First-principles data

According to DD-r²SCAN, iron in an interstitial position (Fe_i) in alpha-quartz silicon(IV) oxide (space group P3_221) (lowest-energy structure on the migration pathway) (remark: the supercell may bias an open shell's anisotropy; not checked against measurements) has a lowest principal value of the elastic dipole (positive if it expands the crystal) (charge +2, Fermi level at the valence band top) of -1.8 eV, a middle principal value of the elastic dipole (positive if it expands the crystal) (charge +2, Fermi level at the valence band top) of -0.7 eV and a highest principal value of the elastic dipole (positive if it expands the crystal) (charge +2, Fermi level at the valence band top) of 4.8 eV.
According to r2SCAN, off-center F on the Al site in monoclinic CuAl (space group C2/m) (the 4i Al position whose shortest interatomic distance is 2.43 Å, to Cu, lattice parameter β = 125°) has a relaxation volume (240-site supercell) of 3.6 Å³, a distance from the defect atom to the nearest Al atom of 1.75 Å, a displacement of the F defect atom from the center of its site of 1.22 Å and a Bader charge of the F defect atom of -0.93 e.
According to r2SCAN, an O atom (bonded to 3 In; 2.93 Å from the defect) at an O vacancy holding two H (charge +2; as one H on metal and a hydroxyl; the missing O was bonded to 1 In, 1 Ga and 2 Zn; nearest metals Ga at 1.8 Å, In at 2.1 Å, Zn at 2.4 Å, Zn at 2.5 Å and In at 3.5 Å) in amorphous phase of InGaZnO4 (270 K/ps quench) (remark: such values missed their lab check; a learned potential made the glass) has a quadrupole coupling C_Q of ¹⁷O of 4.77 MHz and a field-gradient asymmetry η of 0.44.
According to B2GP-PLYP-D3(BJ)//ωB97X-D3(BJ), the gas-phase dissociative ionization e⁻ + thiophene → C4H3S⁺ (SMILES [c]1ccsc1) + H + 2 e⁻ (remark: not checked against measurements; a ground state's spin is unsure) has a thermochemical threshold energy at 0 K of 13.55 eV.
According to HSE06, intact Si–Si bond close to the Si4O5N2/Si(001) interface (1.0 Å into the Si from interface 1, total charge 0, reaction: Si-Si + H2O → Si-OH + H-Si) (remark: one path at one site in one model; not checked against measurements) has an energy of the initial state relative to the neutral site alone and H2O in the gas of -0.19 eV, an energy of the transition state relative to the neutral site alone and H2O in the gas of 1.97 eV and an energy of the final state relative to the neutral site alone and H2O in the gas of 0.12 eV.
According to r²SCAN+rVV10, a C atom (in C13H17HfO; bonded to 3 H and O) of the adsorbed product of the step Si-H* + Hf(MeCp)2Me(OMe) → Si-Hf(MeCp)2(OMe)* + CH4 on Si(100)-(2×1):H with H–Si–Si–H dimers (adsorbed at a surface density of 0.85 × 10¹⁴ per cm²) (remark: the product may have lower forms) has a shortest bond length C-H of 1.09 Å, a longest bond length C-H of 1.10 Å, a bond length C-O of 1.39 Å and a height above the adsorbate-free surface's top heavy atom of 3.7 Å.
At the rev-vdW-DF2 level, the band of the rock of CH3 bonded to N (mixed with the antisymmetric deformation of CH3 bonded to N; the highest in wavenumber of 3 such; 3 modes per cell) at the reacting site after the step Ge-H* + Hf(NMe2)4 → Ge-Hf(NMe2)3* + HNMe2 on Ge(100)-(2×1):H with one H bonded to each Ge of every dimer (1.3 nm² supercell) (remark: not checked against measurements; the product may have lower forms) shows an infrared intensity (per cell, field normal to the surface) of 15 km/mol.
According to scalar-relativistic r²SCAN, an isolated pair of neutral Ca and Ru atoms (lowest electronic state found, positive if the Ru end is positive) has a dipole moment (0.25 Å apart) of 0.92 D, a dipole moment (0.3 Å apart) of 0.74 D, a dipole moment (0.35 Å apart) of -1.36 D, a dipole moment (0.4 Å apart) of -1.67 D, a dipole moment (0.45 Å apart) of -3.99 D and a dipole moment (0.5 Å apart) of -4.63 D.
At the rev-vdW-DF2//r²SCAN+rVV10 level, the removal of one surface atom as H2O(g) on HCl-modified α-Al2O3(0001) (5.1 molecules/nm² adsorbed on the bare surface) (surface unit cell of 1.37 nm²) (remark: not checked against measurements; an upper bound) shows a removal energy (at the easiest site found, with any ligands taken from the surface) of 2.36 eV.
According to vdW-DF2, CO on the unpassivated, Ti-terminated (111) surface of TiN (molecular adsorption, coverage 1.08 nm⁻²) (remark: the same calculation in r2SCAN+rVV10 missed its lab check) has an adsorption energy (negative if bound) of -2.69 eV.
According to r2SCAN, SnO2 (P42/mnm) with F on 1.56% of the O sites (8.6×10²⁰ cm⁻³) (periodic array of neutral dopants, at the undoped r2SCAN lattice, no spin-orbit coupling) (remark: not checked against measurements) has a number of free electrons per dopant of 1.
At the r²SCAN+rVV10 on rescaled rev-vdW-DF2 geometries level, substitutional Sn at the Co site 0.1 Å below the Co/Si-terminated CoSi(100) surface (Sn moves off-site on relaxation) (remark: the same calculation in rev-vdW-DF2 missed its lab check on pure metals; the slab may have a lower magnetic state; the clean slab may be magnetic; metastable, as the impurity lies lower away from the site) shows a substitution energy (Sn taken from solid α-Sn, Co returned to ferromagnetic solid Co) of 0.22 eV.